Calculations on gaseous MoMe2 (name: dimethylmolybdenum) with ωB97X-D3(BJ) yield a Mo-C distance (center to ligand) of 2.107 Å and a C-Mo-C angle of 117 degrees.
With ωB97X-D3(BJ), we obtain for the gas-phase reaction MoH2Cp2 + Si(NH2)4 → MoH2(NHSi(NH2)3)Cp + CpH (second reactant: a molecular model of an amino group; surface modeled: silicon nitride) a Mo-C distance (reacting bond in the first reactant) of 2.22 Å, a Mo-C Mayer bond order (reacting bond in the first reactant) of 2.41, a Hirshfeld charge on the Mo in the first reactant of 0.35 e, a H-N distance (reacting bond in the second reactant) of 1.01 Å and a H-N Mayer bond order (reacting bond in the second reactant) of 0.95.
Calculations on the vapor-phase conversion of MoO₂Br₂ and Al(CH₃)₃ into MoO₂(CH₃)Br and Al(CH₃)₂Br by exchange of ligands with ωB97X-D3(BJ) yield a Mo-C distance (new bond in the first product) of 2.09 Å, a Mo-C Mayer bond order (new bond in the first product) of 1.07, a Hirshfeld charge on the Mo in the first product of 0.86 e, a Al-Br distance (new bond in the second product) of 2.27 Å, a Al-Br Mayer bond order (new bond in the second product) of 1.12 and a Hirshfeld charge on the Al in the second product of 0.55 e.
Calculations on gaseous MoEtCl (name: chloro(ethyl)molybdenum) with ωB97X-D3(BJ) yield a Mo-C distance (center to ligand) of 2.091 Å, a Mo-Cl distance of 2.302 Å and a C-Mo-Cl angle of 128 degrees.
Calculations on the reactant complex of the gas-phase ligand exchange Mo(CH2CHCH2)Cp(CO)2 + AlCl3 → MoCpCl(CO)2 + Al(CH2CHCH2)Cl2 (S = 0) with ωB97X-D3(BJ) yield a Mo-C distance (bond that the reaction breaks) of 2.20 Å, a Mo-C Mayer bond order (bond that the reaction breaks) of 1.97, a Al-Cl distance (bond that the reaction breaks) of 2.13 Å, a Al-Cl Mayer bond order (bond that the reaction breaks) of 1.07, a Mo-Cl distance (bond that the reaction forms) of 4.36 Å and a Mo-Cl Mayer bond order (bond that the reaction forms) of 0.00.
Calculations on gaseous MoMeCl3 (name: trichloro(methyl)molybdenum) with ωB97X-D3(BJ) yield a Mo-C distance of 2.060 Å, a Mo-Cl distance (center to ligand) of 2.235 Å, a C-Mo-Cl angle of 104 degrees, a smallest Cl-Mo-Cl angle of 114 degrees and a largest Cl-Mo-Cl angle of 115 degrees.
With ωB97X-D3(BJ), we obtain for the transition state of the gas-phase ligand exchange MoH2Cp2 + AlH3 → MoH3Cp + AlH2Cp (singlet path, step 1 of 2) a Mo-C distance (bond that the reaction breaks) of 2.20 Å, a Mo-C Mayer bond order (bond that the reaction breaks) of 2.00, a Al-H distance (bond that the reaction breaks) of 1.60 Å, a Al-H Mayer bond order (bond that the reaction breaks) of 0.77, a Mo-H distance (bond that the reaction forms) of 2.37 Å and a Mo-H Mayer bond order (bond that the reaction forms) of 0.18.
With ωB97X-D3(BJ), we obtain for gaseous MoMeF2⁻ (quintet, anion of: difluoro(methyl)molybdenum) a Mo-C distance of 2.168 Å, a shortest Mo-F distance (center to ligand) of 2.025 Å, a longest Mo-F distance (center to ligand) of 2.035 Å, a smallest C-Mo-F angle of 90 degrees, a largest C-Mo-F angle of 118 degrees and a F-Mo-F angle of 152 degrees.
With ωB97X-D3(BJ), we obtain for the gas-phase protolysis MoH2Cp2 + HCOOH → MoH2(HCOO)Cp + CpH a Mo-C distance (reacting bond in the first reactant) of 2.22 Å, a Mo-C Mayer bond order (reacting bond in the first reactant) of 2.41, a Hirshfeld charge on the Mo in the first reactant of 0.35 e, a H-O distance (reacting bond in the second reactant) of 0.97 Å and a H-O Mayer bond order (reacting bond in the second reactant) of 0.95.
With ωB97X-D3(BJ), we obtain for gaseous Mo(CF3)F5⁺ (doublet, rearranged, cation of: pentafluoro(trifluoromethyl)molybdenum) a Mo-C distance of 3.428 Å and a shortest Mo-F distance of 1.768 Å.
Calculations on gaseous MoMeF2⁺ (triplet, cation of: difluoro(methyl)molybdenum) with ωB97X-D3(BJ) yield a Mo-C distance of 2.029 Å, a Mo-F distance (center to ligand) of 1.779 Å, a smallest C-Mo-F angle of 109 degrees, a largest C-Mo-F angle of 111 degrees and a F-Mo-F angle of 140 degrees.
Calculations on gaseous Mo(vinyl)F5 (name: pentafluoro(vinyl)molybdenum) with ωB97X-D3(BJ) yield a Mo-C distance (center to ligand) of 2.098 Å, a shortest Mo-F distance (center to ligand) of 1.835 Å, a longest Mo-F distance (center to ligand) of 1.841 Å, a smallest C-Mo-F angle of 78 degrees, a largest C-Mo-F angle of 130 degrees and a smallest F-Mo-F angle of 80 degrees.
Calculations on the reactant complex of the gas-phase ligand exchange MoH2Cp2 + AlH3 → MoH3Cp + AlH2Cp (S = 0) with ωB97X-D3(BJ) yield a Mo-C distance (bond that the reaction breaks) of 2.24 Å, a Mo-C Mayer bond order (bond that the reaction breaks) of 2.52, a Al-H distance (bond that the reaction breaks) of 1.61 Å, a Al-H Mayer bond order (bond that the reaction breaks) of 0.93, a Mo-H distance (bond that the reaction forms) of 3.60 Å and a Mo-H Mayer bond order (bond that the reaction forms) of 0.00.
With ωB97X-D3(BJ), we obtain for gaseous Mo(CO)⁻ (quartet, anion of: carbonylmolybdenum) (remark: a ground state's spin is unsure) a Mo-C distance of 1.916 Å.
With ωB97X-D3(BJ), we obtain for the reactant complex of the gas-phase reaction Mo(MeCp)(CO)2(NO) + Si(OH)4 → Mo(OSi(OH)3)(CO)2(NO) + MeCpH (singlet; second reactant: a molecular model of a silanol, in a model with no Si-H; surface modeled: silica; MeCpH: 1-methylcyclopentadiene) a Mo-C distance (bond that the reaction breaks) of 2.32 Å, a Mo-C Mayer bond order (bond that the reaction breaks) of 1.81, a H-O distance (bond that the reaction breaks) of 0.96 Å, a H-O Mayer bond order (bond that the reaction breaks) of 0.93, a Mo-O distance (bond that the reaction forms) of 4.30 Å and a Mo-O Mayer bond order (bond that the reaction forms) of 0.00.
Calculations on gaseous MoMeF3 (name: trifluoro(methyl)molybdenum) with ωB97X-D3(BJ) yield a Mo-C distance of 2.074 Å, a Mo-F distance (center to ligand) of 1.854 Å, a smallest C-Mo-F angle of 99 degrees, a largest C-Mo-F angle of 100 degrees and a F-Mo-F angle of 117 degrees.
Calculations on the gas-phase reaction MoH2Cp2 + SiCl(OSiH3)3 → MoH2CpCl + Si(OSiH3)3(cyclo[CHCHCHCHCH]) (second reactant: a molecular model of a chloride; surface modeled: silica) with ωB97X-D3(BJ) yield a Mo-C distance (reacting bond in the first reactant) of 2.22 Å, a Mo-C Mayer bond order (reacting bond in the first reactant) of 2.41, a Hirshfeld charge on the Mo in the first reactant of 0.35 e, a Si-Cl distance (reacting bond in the second reactant) of 2.06 Å, a Si-Cl Mayer bond order (reacting bond in the second reactant) of 1.12 and a Hirshfeld charge on the Si at the reaction site in the second reactant of 0.57 e.
Calculations on the gas-phase ligand exchange MoHCp(CO)3 + AlH3 → MoH2(CO)3 + AlH2Cp with ωB97X-D3(BJ) yield a Mo-C distance (reacting bond in the first reactant) of 2.31 Å, a Mo-C Mayer bond order (reacting bond in the first reactant) of 1.96, a Hirshfeld charge on the Mo in the first reactant of 0.30 e, a Al-H distance (reacting bond in the second reactant) of 1.59 Å, a Al-H Mayer bond order (reacting bond in the second reactant) of 0.95 and a Hirshfeld charge on the Al in the second reactant of 0.49 e.
Calculations on the reactant complex of the gas-phase reaction MoH2Cp2 + SiCl(OSiH3)3 → MoH2CpCl + Si(OSiH3)3(cyclo[CHCHCHCHCH]) (singlet; second reactant: a molecular model of a chloride; surface modeled: silica) with ωB97X-D3(BJ) yield a Mo-C distance (bond that the reaction breaks) of 2.22 Å, a Mo-C Mayer bond order (bond that the reaction breaks) of 2.48, a Si-Cl distance (bond that the reaction breaks) of 2.06 Å, a Si-Cl Mayer bond order (bond that the reaction breaks) of 1.09, a Mo-Cl distance (bond that the reaction forms) of 4.72 Å and a Mo-Cl Mayer bond order (bond that the reaction forms) of 0.00.
Calculations on the transition state of the gas-phase protolysis Mo(CH2CHCH2)Cp(CO)2 + CH3OH → Mo(CH3O)Cp(CO)2 + CH3CHCH2 (singlet PES) with ωB97X-D3(BJ) yield a Mo-C distance (breaking bond) of 2.46 Å, a Mo-C Mayer bond order (breaking bond) of 0.79, a H-O distance (breaking bond) of 1.24 Å, a H-O Mayer bond order (breaking bond) of 0.38, a Mo-O distance (forming bond) of 2.10 Å and a Mo-O Mayer bond order (forming bond) of 0.44.
With ωB97X-D3(BJ), we obtain for the transition state of the gas-phase ligand exchange Mo(CH2CHCH2)Cp(CO)2 + AlH3 → MoH(CH2CHCH2)(CO)2 + AlH2Cp (singlet channel, step 1 out of 2) a Mo-C distance (bond that the reaction breaks) of 2.36 Å, a Mo-C Mayer bond order (bond that the reaction breaks) of 1.35, a Al-H distance (bond that the reaction breaks) of 1.59 Å, a Al-H Mayer bond order (bond that the reaction breaks) of 0.74, a Mo-H distance (bond that the reaction forms) of 2.32 Å and a Mo-H Mayer bond order (bond that the reaction forms) of 0.18.
Calculations on gaseous Mo(iPr)Cl5 with PBE0-D3(BJ) yield a Mo-C distance (centre to ligand) of 2.267 Å, a shortest Mo-Cl distance (centre to ligand) of 2.256 Å, a longest Mo-Cl distance (centre to ligand) of 2.370 Å, an intrinsic atomic orbital charge on the central Mo of 1.18 e and a Bader charge on the central Mo of 2.07 e.